Simulation summary

1. Np(P2S6)2 (#88): r²SCAN average Bader volume of Np 19.0 Å3, average Bader volume of P 10.4 Å3, average Bader volume of S 29.8 Å3
2. SrAg5Sn7 (#44): r²SCAN average Bader volume of Sr 20.6 Å3, average Bader volume of Ag 20.7 Å3, average Bader volume of Sn 26.8 Å3
3. Sc3Ir4In (#166): r²SCAN average Bader volume of Sc 9.3 Å3, average Bader volume of Ir 22.5 Å3, average Bader volume of In 14.5 Å3
4. Pd6AlBi (#123): r²SCAN average Bader volume of Pd 16.8 Å3, average Bader volume of Al 7.5 Å3, average Bader volume of Bi 18.4 Å3
5. Sc8RuCu2 (#12): r²SCAN average Bader volume of Sc 14.1 Å3, average Bader volume of Ru 42.4 Å3, average Bader volume of Cu 33.8 Å3
6. Y3Rh4As4 (#71): r²SCAN average Bader volume of Y 14.5 Å3, average Bader volume of Rh 18.1 Å3, average Bader volume of As 20.2 Å3
7. BaAu2In (#62): r²SCAN average Bader volume of Ba 27.0 Å3, average Bader volume of Au 28.9 Å3, average Bader volume of In 22.8 Å3
8. Sc2FeSn2 (#12): r²SCAN average Bader volume of Sc 13.1 Å3, average Bader volume of Fe 18.0 Å3, average Bader volume of Sn 31.2 Å3
9. Sc2V2Ge2C (#139): r²SCAN average Bader volume of Sc 11.6 Å3, average Bader volume of V 10.2 Å3, average Bader volume of Ge 27.5 Å3, average Bader volume of C 11.7 Å3
10. Sc2Ni (#189): r²SCAN average Bader volume of Sc 13.1 Å3, average Bader volume of Ni 30.2 Å3
11. Ba3Au8Zn3 (#12): r²SCAN average Bader volume of Ba 24.6 Å3, average Bader volume of Au 25.9 Å3, average Bader volume of Zn 15.1 Å3
12. BaPdAlSi2 (I-4m2): r²SCAN average Bader volume of Ba 23.7 Å3, average Bader volume of Pd 21.3 Å3, average Bader volume of Al 8.8 Å3, average Bader volume of Si 23.5 Å3
13. Mg5RhPd6 (Immm): r²SCAN average Bader volume of Mg 5.4 Å3, average Bader volume of Rh 19.1 Å3, average Bader volume of Pd 23.1 Å3
14. Y8Rh5C12 (#12): r²SCAN average Bader volume of Y 14.0 Å3, average Bader volume of Rh 20.9 Å3, average Bader volume of C 12.4 Å3
15. K3Pu3SnS8 (#166): r²SCAN+rVV10 average Bader volume of K 21.5 Å3, average Bader volume of Pu 20.5 Å3, average Bader volume of Sn 16.2 Å3, average Bader volume of S 32.8 Å3
16. Y2ZrZn3 (#164): r²SCAN average Bader volume of Y 16.8 Å3, average Bader volume of Zr 19.9 Å3, average Bader volume of Zn 24.5 Å3
17. Hf4NiCu (#123): r²SCAN average Bader volume of Hf 17.5 Å3, average Bader volume of Ni 18.2 Å3, average Bader volume of Cu 18.7 Å3
18. WFeB2 (#38): r²SCAN average Bader volume of W 12.6 Å3, average Bader volume of Fe 9.2 Å3, average Bader volume of B 7.8 Å3
19. Pd8GaGe2 (#12): r²SCAN average Bader volume of Pd 16.2 Å3, average Bader volume of Ga 11.8 Å3, average Bader volume of Ge 12.2 Å3
20. Sc6CSe5 (#12): r²SCAN average Bader volume of Sc 11.1 Å3, average Bader volume of C 19.9 Å3, average Bader volume of Se 28.8 Å3
21. Ti5TaSn2 (#139): r²SCAN average Bader volume of Ti 13.4 Å3, average Bader volume of Ta 25.9 Å3, average Bader volume of Sn 26.1 Å3
22. Fr3O4At (#44): r²SCAN+rVV10 average Bader volume of Fr 39.3 Å3, average Bader volume of O 18.1 Å3, average Bader volume of At 23.0 Å3
23. Mn4Si4O13 (#1): r²SCAN+U average Bader volume of Mn 10.2 Å3, average Bader volume of Si 2.8 Å3, average Bader volume of O 15.7 Å3
24. ZrTiCS (P-3m1): r²SCAN average Bader volume of Zr 12.3 Å3, average Bader volume of Ti 9.1 Å3, average Bader volume of C 14.3 Å3, average Bader volume of S 20.3 Å3
25. NiSnSe (#29): r²SCAN average Bader volume of Ni 13.3 Å3, average Bader volume of Sn 20.5 Å3, average Bader volume of Se 21.8 Å3
26. indium (#64): r²SCAN average Bader volume of In 28.9 Å3
27. NbWPt14 (#123): r²SCAN average Bader volume of Nb 11.2 Å3, average Bader volume of W 12.3 Å3, average Bader volume of Pt 15.9 Å3
28. Zr4CoCu3 (#25): r²SCAN average Bader volume of Zr 15.7 Å3, average Bader volume of Co 19.0 Å3, average Bader volume of Cu 18.8 Å3
29. CaCo4As2 (#136): r²SCAN average Bader volume of Ca 12.2 Å3, average Bader volume of Co 12.2 Å3, average Bader volume of As 19.6 Å3
30. FeRh5Pt2 (#139): r²SCAN average Bader volume of Fe 9.8 Å3, average Bader volume of Rh 14.2 Å3, average Bader volume of Pt 15.6 Å3
31. NaScTe4 (#125): r²SCAN+rVV10 average Bader volume of Na 10.1 Å3, average Bader volume of Sc 12.1 Å3, average Bader volume of Te 37.5 Å3
32. Tl6Se2S (#12): r²SCAN+rVV10 average Bader volume of Tl 30.0 Å3, average Bader volume of Se 31.8 Å3, average Bader volume of S 27.8 Å3